| Formula | Space group | Method | Mean atomic volume [Å³/atom] |
|---|---|---|---|
| HfScC₂N₅ | Cmcm, no. 63 | r2SCAN+rVV10 | 11 |
| FeMgCaTe₃ | P-1, no. 2 | DFT (r2SCAN) | 31 |